* cubic titanium oxide (TiO$_2$) (Fd$\bar{3}$m), titanium-site gallium, substituted fraction x = 1/8: DFT (r2SCAN) lattice parameter a 8.364 Å, average nearest-neighbor distance at the 4-coordinate dopant site 1.825 Å, ΔV/V (per-atom volumes) 0.142 %
* (100) orthorhombic Ta-Re compound TaRe surface (Cmmm), 7.9 Å thin film: r2SCAN+SOC density of states N(E) averaged over approximately E$_F$ ± 0.2 eV 0.910 states/eV per atom
* tetragonal Ru-Rh compound RuRh (P4/mmm): PBEsol+D3(BJ)-ATM calculated energy gap 0.00 eV
* trigonal silver gallium oxide (AgGaO$_2$) (P3m1), (11$\bar{2}$0) facet, 7.7 Å thin film: DFT (LDA) average nearest-neighbor distance 1.907 Å, film thickness measured between the outermost atomic centers 6.994 Å, shortest interatomic distance 1.775 Å
* monoclinic KO3Cl (P21/m), (010) surface, 16.8 Å film: PBE+D3 VBM depth below vacuum 6.75 eV
* orthorhombic InS (Pnnm), (001) surface, 5.9 Å film: DFT (PBE) VBM depth below vacuum 5.48 eV
* AlIn3P2AsSb (Pm): WC calculated highest occupied to lowest unoccupied eigenvalue gap 0.127 eV
* tetragonal yttrium vanadium oxide (YVO$_4$) (I4$_1$/amd), (110) facet, 10.0 Å thin film: DFT (PBEsol) average nearest-neighbor distance 1.801 Å, film thickness measured between the outermost atomic centers 9.487 Å, shortest interatomic distance 1.699 Å